{"compound": "ZnPdF6", "space_group": "R-3", "method": "rev-vdW-DF2", "magnetization M [μB/atom]": 0.0}